First-principles data

HfO2 [Pca21], Sc on Hf's site next to Ta on Hf's site, in its lowest form at each charge | DFT-HSE06 (remark: not checked against measurements) | relaxation volume in charge state -1 with the Fermi level at the valence band maximum: -0.4 Å³ | charge-state -1 relaxation volume, Fermi level pinned to the conduction band edge: -1.8 Å³